Computed values

crystal	case	theory	remark	oxygen-17 quadrupolar coupling C_Q [MHz]
amorphous InGaZnO4	O atom (bonded to 3 In and 1 Zn; 2.53 Å from the defect) at an O vacancy holding one H (charge -1; as H on metal; the missing O was bonded to 3 In and 1 Ga; nearest metals Ga at 1.5 Å, Zn at 1.9 Å, Ga at 2.2 Å, Zn at 3.2 Å and Ga at 3.3 Å)	LAK on r²SCAN geometries	such values missed their lab check; a learned potential made the glass; metals trap two of the electrons, and in HSE06 such forms are almost never as stable as charge +1	2.92
amorphous indium gallium zinc oxide with an atomic ratio of In:Ga:Zn = 4:1:1	O atom (bonded to 1 In, 2 Ga and 1 Zn; 3.05 Å from the defect) at an O vacancy holding one H (charge -1; as H on metal; the missing O was bonded to 2 In and 1 Ga; nearest metals In at 1.7 Å, In at 1.8 Å, In at 2.1 Å, In at 3.0 Å and In at 3.6 Å)	HSE06 on r²SCAN geometries	such values missed their lab check; a learned potential made the glass; it may ionize in a larger cell; metals trap two of the electrons, and in HSE06 such forms are almost never as stable as charge +1	4.81
amorphous indium gallium zinc oxide with an atomic ratio of In:Ga:Zn = 3:1:2	O atom (bonded to 2 In, 1 Ga and 1 Zn; 3.33 Å from the defect) at an O vacancy (charge +2; the missing O was bonded to 1 In, 1 Ga and 2 Zn; nearest metals Zn at 2.6 Å, Zn at 2.9 Å, Ga at 3.1 Å, In at 3.1 Å and In at 3.4 Å)	HSE06 on r²SCAN geometries	such values missed their lab check; a learned potential made the glass; includes a lasting rearrangement of the glass	-2.45